When the reaction SiH2Cl2* → SiH2Cl* + Cl* on Si-terminated TiSi(210) (axes b < c < a) is calculated with r2SCAN+rVV10//rev-vdW-DF2 (remark: not checked against measurements), the reaction energy with each species adsorbed separately is -0.29 eV.
When H–O bond scission of OH* to H* + O* over Cu(111) is calculated with optB88-vdW//rev-vdW-DF2 (remark: not checked against measurements), the reaction energy with each species adsorbed separately is 0.58 eV.
We ran r2SCAN+rVV10 on the reaction Cl* + H* → HCl(g) (recombinative desorption) at facing atoms of two dimer rows (Ge-Cl and Ge-H) on clean Si(001)-(2×1) apart from the reaction site (2.36 nm² supercell) (remark: not checked against measurements; a state with two lone dangling bonds may have a lower, spin-polarized form) and found that its ΔE to the non-interacting products (reaction energy) is 1.81 eV, its reaction energy to the adsorbed products, before desorption is 1.41 eV and its energy cost of desorbing the gaseous product from the surface is 0.40 eV.
We ran rev-vdW-DF2 on the reaction Rh(cod)* + O* → Rh* + cyclo[CH(O)CH2CH2CHCHCH2CH2CH]* on Rh(111) (cod: 1,5-cyclooctadiene) (remark: this method puts whole depositions too far uphill) and found that its reaction energy with each species adsorbed separately is 1.52 eV.
When CH₃CH₂OH(a) → CH₂CH₂OH(a) + H(a) on the Ir(111) surface with a preadsorbed fluorine density of 11.6 atoms/nm² (supercell area of 1.03 nm²) is calculated with r2SCAN+rVV10//rev-vdW-DF2 (remark: not checked against measurements), the reaction energy with each species adsorbed separately is -0.18 eV.
When the reaction CH3* → CH2* + H* (decomposition of an adsorbed fragment; the group's H moves to a surface Si atom that is two bonds from its site) at two neighbouring atoms of a step's edge (Si-CH3 and bare Si) on otherwise H-passivated 4H-SiC(000-1) surface with bilayer-high steps (2.62 nm² supercell) is calculated with ωB97M-V//r2SCAN+rVV10 with a CCSD(T) cluster correction (remark: not checked against measurements), the ΔrE is 0.43 eV.
When the reaction Si2H6* → 2 SiH3* on Si-terminated C49-TiSi2(021) (axes a < c < b) is calculated with RPBE//rev-vdW-DF2 (remark: not checked against measurements), the reaction energy with each species adsorbed separately is -1.39 eV.
We ran RPBE//rev-vdW-DF2 on the reaction SiH3N(C(CH3)(NCH3))(CH3)* → SiH2N(C(CH3)(NCH3))(CH3)* + H* on Si-terminated CoSi2(111) (remark: not checked against measurements) and found that its reaction energy with each species adsorbed separately is -1.52 eV.
When CNC(CH₂)NC* → CH₂CNC* + CN* on Ru(0001) is calculated with optB88-vdW//rev-vdW-DF2 (remark: not checked against measurements), the reaction energy with each species adsorbed separately is 0.14 eV.
We ran RPBE//rev-vdW-DF2 on the reaction CH3CH2CH* → CH3CH2C* + H* on Ni-terminated δ-Ni2Si(100) (axes b < a < c) (remark: not checked against measurements) and found that its reaction energy with each species adsorbed separately is 0.42 eV.
When the reaction [C2H5S]* + Mo(CO)6 → [C2H5S]Mo(CO)5* + CO at a full inhibitor layer of ethanethiol (bound by EtSH → C2H5S* + ½ H2; 5.9 per nm²), less one molecule per cell, on Mo(110) (clean surface) (surface cell area 1.54 nm²) is calculated with r2SCAN+rVV10 (remark: not checked against measurements; the separated products may be too high), the energy of the separated products relative to the separated reactants is -0.48 eV.
When the reaction CH3N(C)CH2* → CH3N(C)CH* + H* on W(110) is calculated with r2SCAN+rVV10//rev-vdW-DF2 (remark: not checked against measurements), the reaction energy with each species adsorbed separately is -0.63 eV.
We ran r2SCAN+rVV10//rev-vdW-DF2 on the reaction CH2NCH* → CH2N* + CH* on Mo/Si-terminated tetragonal MoSi2(110) (remark: not checked against measurements) and found that its reaction energy with each species adsorbed separately is -1.52 eV.
We ran rev-vdW-DF2 on C₂H₆* → C₂H₅* + H* on the Al-terminated Al₃Ti(110) surface (remark: not checked against measurements) and found that its reaction energy with each species adsorbed separately is 0.53 eV.
We ran RPBE//r2SCAN+rVV10 on the etch step (*Si)2(*SiH)SiH + F2(g) → (*Si)(*SiH)SiHF + *SiF (F2 breaking the Si-Si back bond; biaxially strained by +2%) on hydrogen-passivated Si(100)-2×1 surface with one hydrogen atom on each dimer atom (cell area 1.23 nm²) (remark: not checked against measurements) and found that its energy of the product state with respect to the non-interacting reactants is -6.15 eV.
We ran rev-vdW-DF2 on SiClCH₃* → SiCH₃* + Cl* on the Si-terminated TaSi₂(10-12) surface (remark: not checked against measurements) and found that its reaction energy with each species adsorbed separately is -0.70 eV.